DFT results

wurtzite AlN doped with 8.33% B on the cation sites, (0001) film, +2% biaxial strain, one Al44B4N48 SQS by r²SCAN+rVV10 => effective coordination number of Al 4.0, average bond length of Al 1.902 Å, effective coordination number of B 3.9, average bond length of B 1.674 Å, effective coordination number of N 3.8, average bond length of N 1.869 Å
wurtzite AlN with Sc on 33.3% of the cation sites, (0001) film at -2% biaxial strain, one quasi-random Al32Sc16N48 cell by r²SCAN+rVV10 => effective coordination number of Al 4.0, average bond length of Al 1.893 Å, effective coordination number of Sc 4.0, average bond length of Sc 2.057 Å, effective coordination number of N 3.8, average bond length of N 1.931 Å
(Mg, Hf)-codoped w-AlN with Mg on 16.7% and Hf on 16.7% of cation sites, (0001) film, -1% biaxial strain, one Al32Mg8Hf8N48 SQS by r²SCAN+rVV10 => effective coordination number of Al 3.9, average bond length of Al 1.895 Å, effective coordination number of Mg 3.9, average bond length of Mg 2.050 Å, effective coordination number of Hf 4.0, average bond length of Hf 2.034 Å
halite-type AlN with scandium replacing 45.8% of the host cations, zero stress, one Al26Sc22N48 special quasirandom structure (SQS) by r²SCAN+rVV10 => effective coordination number of Al 5.8, average bond length of Al 2.088 Å, effective coordination number of Sc 5.9, average bond length of Sc 2.175 Å, effective coordination number of N 5.8, average bond length of N 2.124 Å
Zn/V co-substituted AlN in the layered hexagonal phase, kept flat, with cation-site fractions of 8.33% and 4.17%, respectively, zero stress, one Al42Zn4V2N48 special quasirandom structure (SQS) by r²SCAN+rVV10 => effective coordination number of Al 4.6, average bond length of Al 1.942 Å, effective coordination number of Zn 4.7, average bond length of Zn 2.066 Å, effective coordination number of V 4.1, average bond length of V 1.869 Å
Mg-Hf codoped zincblende AlN with 8.33% and 8.33% of the cations replaced, respectively, zero stress, one Al40Mg4Hf4N48 special quasirandom structure (SQS) by r²SCAN+rVV10 => effective coordination number of Al 4.0, average bond length of Al 1.898 Å, effective coordination number of Hf 4.0, average bond length of Hf 2.029 Å, effective coordination number of Mg 4.0, average bond length of Mg 2.052 Å
monoclinic (P21/c) ZrO2 with Al on 12.5% of the cation sites and compensating vacancies on 3.12% of the O sites, with the dopants filling adjacent cation planes in turn, normal to the polar phase's a axis, unstrained Zr28Al4O62 supercell by r²SCAN+rVV10 => effective coordination number of Al 5.2, average bond length of Al 1.909 Å, effective coordination number of Zr 6.5, average bond length of Zr 2.133 Å, effective coordination number of O 3.3, average bond length of O 2.099 Å
layered hexagonal (held flat) AlN with Ca on 12.5% of the cation sites and Zr on 12.5% of the cation sites, stress-free, one quasi-random Al36Ca6Zr6N48 cell by r²SCAN+rVV10 => effective coordination number of Al 4.3, average bond length of Al 1.962 Å, effective coordination number of Zr 4.7, average bond length of Zr 2.109 Å, effective coordination number of Ca 4.8, average bond length of Ca 2.254 Å
wurtzite AlN doped with 6.25% B on the cation sites, zero stress, one Al45B3N48 special quasirandom structure (SQS) by r²SCAN+rVV10 => effective coordination number of Al 4.0, average bond length of Al 1.884 Å, effective coordination number of B 4.0, average bond length of B 1.664 Å, effective coordination number of N 3.9, average bond length of N 1.860 Å
t-phase HfO2 (space group P42/nmc) with 6.25 cation% Al and 6.25 cation% Nb, zero stress, one Hf28Al2Nb2O64 special quasirandom structure (SQS) by r²SCAN+rVV10 (remark: the tetragonal cell is distorted, and is tetragonal only on average) => effective coordination number of Al 4.0, average bond length of Al 1.800 Å, effective coordination number of Hf 6.3, average bond length of Hf 2.115 Å, effective coordination number of Nb 6.0, average bond length of Nb 2.019 Å
cation-deficient wurtzite Al0.75Sc0.25N with 2.08% of cation sites vacant to compensate Si on 6.25% of cation sites, (0001) film, +3% biaxial strain, one Al32Sc12Si3N48 SQS by r²SCAN+rVV10 => effective coordination number of Al 3.9, average bond length of Al 1.919 Å, effective coordination number of Sc 4.2, average bond length of Sc 2.110 Å, effective coordination number of Si 3.8, average bond length of Si 1.785 Å
halite-type AlN with ytterbium replacing 8.33% of the host cations, zero stress, one Al44Yb4N48 special quasirandom structure (SQS) by r²SCAN+rVV10 => effective coordination number of Al 5.9, average bond length of Al 2.038 Å, effective coordination number of Yb 6.0, average bond length of Yb 2.208 Å, effective coordination number of N 5.8, average bond length of N 2.047 Å
layered hexagonal phase of Al0.75Sc0.25N with an indium cation fraction of 12.5%, constrained to stay flat, zero stress, one Al30Sc12In6N48 special quasirandom structure (SQS) by r²SCAN+rVV10 => effective coordination number of Al 4.4, average bond length of Al 1.974 Å, effective coordination number of In 4.8, average bond length of In 2.170 Å, effective coordination number of Sc 4.8, average bond length of Sc 2.118 Å
(Ga, Lu)-codoped w-AlN with Ga on 8.33% and Lu on 8.33% of cation sites, zero stress, one Al40Ga4Lu4N48 special quasirandom structure (SQS) by r²SCAN+rVV10 => effective coordination number of Al 4.0, average bond length of Al 1.897 Å, effective coordination number of Ga 4.0, average bond length of Ga 1.959 Å, effective coordination number of Lu 4.0, average bond length of Lu 2.127 Å
non-polar Pbcn phase of HfO2 with 6.25% of the cations replaced by Al and 1.56% of the O sites vacant for charge compensation, epitaxially strained to the (001) plane of the polar phase at -2% biaxial strain, in its own lowest-energy orientation, single Hf30Al2O63 SQS by r²SCAN+rVV10 => effective coordination number of Al 5.4, average bond length of Al 1.901 Å, effective coordination number of Hf 5.7, average bond length of Hf 2.073 Å, effective coordination number of O 2.9, average bond length of O 2.060 Å
wurtzite AlN with La on 33.3% of the cation sites, (0001) film at -1% biaxial strain, one quasi-random Al32La16N48 cell by r²SCAN+rVV10 => effective coordination number of Al 3.9, average bond length of Al 1.924 Å, effective coordination number of La 4.0, average bond length of La 2.367 Å, effective coordination number of N 3.0, average bond length of N 1.948 Å